Within GGA-PBEsol, orthorhombic RuTaO4 (space group Cmmm, no. 65) is found to have a calculated density of 8.633 g cm⁻³, an average distance from each atom to its closest neighbor of 1.997 Å, an a of 6.487 Å, a cell length b of 6.598 Å, a unit-cell parameter c of 3.110 Å and a mean bond length between the Ru site and its 6 nearest neighbours of 2.008 Å. Within r²SCAN, tetragonal LiCuH2 (space group P4/mmm, no. 123) is found to have a calculated density of 3.831 g cm⁻³, an average distance from each atom to its closest neighbor of 1.810 Å, an a of 3.374 Å, a unit-cell parameter c of 2.761 Å and a mean bond length between the Cu site and its 4 nearest neighbours of 1.687 Å.